{"formula": "fcc-Cu(111)/bcc-Mo(110) (2 ML)/fcc-Cu(111) junction", "case": "listed from the bottom up, matched at 10:8:10 surface cells, strained by up to 1.1%, each crystal's close-packed rows turned from the last one's by 6° then 6°, the two leads twinned", "xc": "RPBE", "remark": "the same calculation in r2SCAN missed its lab check; an idealized interface", "work of adhesion between the Mo and the upper Cu [J m⁻²]": 2.69}
{"formula": "clean m-HfO₂(-111)", "case": "reaction Hf(tfac)2* + Htfac(g) → Hf(tfac)3* + H* (on O) (tfac = trifluoroacetylacetonate) at a top Hf atom (originally bonded to 6 O), 1.31 nm² cell", "xc": "rev-vdW-DF2//r2SCAN+rVV10", "remark": "not checked against measurements; a state may be metastable; crowded by its periodic images; the last uptake includes an O atom's return to its site", "ΔE_uptake of the ligand [eV]": -0.04}
{"formula": "CaAl₂", "sg": "Fd-3m, cubic", "case": "Al on Ca's site paired with one Ca vacancy", "xc": "r2SCAN + transition-state theory with r2SCAN vibrations", "remark": "this method missed its lab check on diffusion in compounds", "log10 of the defect diffusion coefficient in cm²/s at 300 °C": -12.6}
{"formula": "the gas-phase dissociative electron attachment e⁻ + AlMe(OH)2 → Al(OH)2 + CH3⁻", "xc": "B2GP-PLYP-D3(BJ)//ωB97X-D3(BJ)", "remark": "not checked against measurements", "thermodynamic energy threshold E_thr at 0 K [eV]": 3.57}
{"formula": "the aqueous cleavage of the In-O bond of [In(OH)3-OSi(OH)3]⁻ (a cluster model of a silicate of In) by H2O2 (keeping its O-O bond)", "case": "3 further explicit waters, etchant at 1 mol/L, a path on which the metal first binds the new group", "xc": "r2SCAN-D4/SMD//B3LYP-D4", "remark": "this method missed its lab check; the metal has fewer neighbors than in many solids, so may react far more easily than its film; the metal may hold too few waters; ωB97M-V's barriers on metals are below measured ones; forms with a further bridge, which can be much lower, were left out", "Gibbs energy of activation at 25 °C taken as the largest increase from the reactants or any preceding minimum [kJ/mol]": 34.3, "lg(k/s⁻¹) per bond from Eyring theory at 25 °C and c(etchant) = 1 mol/L": 6.8}
{"formula": "MeCHO adsorbed on bare Co(0001)", "case": "coverage 1.19 per nm², intact", "xc": "r2SCAN+rVV10", "Bader net charge on the adsorbed molecule or its fragments [e]": -0.57, "work function change upon adsorption [eV]": -0.76, "size of the Hirshfeld-partitioned spin moment on the adsorbed species [μ_B]": 0.07}
{"formula": "gaseous S2F2", "case": "name: disulfur difluoride", "xc": "ωB97M-V without VV10//ωB97X-D3(BJ)", "remark": "not checked against measurements", "α_iso (static, electronic) [Å^3]": 6.60}
{"formula": "Ti", "sg": "P6₃/mmc, hexagonal", "case": "interstitial B (Bᵢ) diffusion, in the fastest direction, within the (001) plane", "xc": "r2SCAN+rVV10 + harmonic transition-state theory on rescaled r2SCAN geometries and vibrations", "remark": "the same calculation in r2SCAN missed its lab check on diffusivities", "common logarithm of the diffusion constant in m² s⁻¹ at 100 °C": -22.8, "common logarithm of the diffusion constant in m² s⁻¹ at 400 °C": -15.2, "common logarithm of the diffusion constant in m² s⁻¹ at 800 °C": -11.6, "diffusion activation energy Q (from the slope of the Arrhenius plot at 400 °C) [eV]": 1.27, "common logarithm of the diffusion frequency factor D₀ in m²/s at 400 °C": -5.7}
{"formula": "RuO₂* dissociation to RuO* + O* at the (0001) surface of ruthenium", "xc": "r2SCAN+rVV10//rev-vdW-DF2", "remark": "the same calculation in rev-vdW-DF2 missed its lab check", "activation energy from the adsorbed reactant [eV]": 0.19, "transition-state energy relative to the gas-phase reactant [eV]": -5.32}
{"formula": "AlN(10-10), with one OH on each top Al and one H on each top N, after adsorbing 8.6 HF per nm²", "case": "0.93 nm² cell", "xc": "r2SCAN+rVV10", "remark": "a rebuilt layer, which a real surface needn't reach; from a provisional projection; the starting surface has a lower form", "mean N–Al back-bond ICOHP on the unmodified surface (bonds that stay intact, surface N later lifted and bonded to 1 added H) [eV]": -5.42, "average ICOHP of the intact N–Al back bonds after modification for a lifted surface N atom bonded to 1 added H [eV]": -4.44}
{"formula": "clean 2×1 Si(001) with all top-layer sites occupied by germanium", "case": "neutral Sn atom on Si's site, 2.36 nm² cell", "xc": "RPBE//r2SCAN+rVV10", "remark": "r2SCAN+rVV10 missed its lab check", "E_seg(9→2), negative = favourable [eV]": -0.42, "E(layer 3, between dimer rows) − E(layer 9) [eV]": -0.27, "E_seg(9→3), site below a dimer row, negative = favourable [eV]": -0.19, "segregation energy from the ninth to the fourth atomic layer (between the dimer rows), negative if favourable [eV]": -0.20, "segregation energy from the ninth to the fourth atomic layer (under a dimer row), negative if favourable [eV]": 0.00, "segregation energy to the 6th atomic layer from the 9th (negative = energetically favored) [eV]": -0.03}
{"formula": "gas-phase reaction PH2(OtBu) → PH + tBuOH", "xc": "ωB97M-V//PBE0-D3(BJ)", "remark": "not checked against measurements", "298 K reaction enthalpy [kJ/mol]": 219.8, "Gibbs free energy change of the reaction at 298 K and 1 bar [kJ/mol]": 173, "Gibbs free energy change of the reaction at 500 K and 1 bar [kJ/mol]": 141, "Gibbs free energy change of the reaction at 700 K and 1 bar [kJ/mol]": 108}
{"formula": "gas-phase dissociative ionization e⁻ + MoCl4(NEtMe) → MoCl4⁺ + NEtMe + 2 e⁻", "xc": "B2GP-PLYP-D3(BJ)//ωB97X-D3(BJ)", "remark": "not checked against measurements", "thermodynamic energy threshold E_thr at 0 K [eV]": 10.73}
{"formula": "OH-terminated amorphous Al₂O₃ (7.2 OH nm⁻²)", "case": "reaction O-H* + WF6 → O-WF5* + HF at a full inhibitor layer of bis(dimethylamino)dimethylsilane (bound by SiMe2(NMe2)2 + H* → SiC4H12N* + C2H7N; 1.8 per nm²), less one molecule per cell,, 1.11 nm² cell, gas at 10 Pa", "xc": "transition-state theory on rev-vdW-DF2//r2SCAN+rVV10", "remark": "not checked against measurements; one patch of a glass that a learned potential made; other bonds change too; the slab has a lower form; with estimated vibrations", "common logarithm of the rate coefficient for the reverse process (per second) at 400 °C": 0.7, "E_a for desorption of the gaseous product (Arrhenius, 400 °C) [eV]": 0.66, "log10(k_des/s⁻¹) of the gaseous product at 400 °C": 10.8}
{"formula": "ScSi", "sg": "Cmcm, orthorhombic", "xc": "r2SCAN meta-GGA", "remark": "not checked against measurements", "unbound Schottky defect formation energy per f.u. [eV]": 4.24, "antisite defect pair formation energy in the dilute limit, without binding energy [eV]": 7.16, "formation energy of an Sc Frenkel pair (isolated vacancy and interstitial) [eV]": 7.88, "formation energy of an Si Frenkel pair (isolated vacancy and interstitial) [eV]": 5.45}
{"formula": "gas-phase dissociation Si(tBu)Cl3 → Si(tBu)Cl2 + Cl", "xc": "ωB97M-V//ωB97X-D3(BJ)", "remark": "not checked against measurements", "bond dissociation energy at 0 K [eV]": 4.88}